DFT results

Task: estimate the GAM result for In2Ga3As2Sb3 in #160 (on the lattice of In2Ga3P2Sb3).
Answer: density of states within about 0.2 eV of the Fermi level 0.034 states/eV per atom